DFT results

- Li$_2$HgTe$_2$ (I4/mmm): evGW0@r2SCAN computed E$_g$ (direct) 1.785 eV, optical transition energy (median) 5.723 eV
- CdPSeO$_2$ (C2/m): rVV10 (remark: without LO-TO splitting) highest phonon wavenumber at q = 0 (without LO–TO splitting) 999 cm-1
- Pb$_4$CGe$_3$ (P$\bar{4}$m2): r²SCAN volume per atom 28.3 Å3/atom
- Ba2Ga2Al2Se5S3 (P1): r2SCAN+D4 static dielectric constant κ 8.4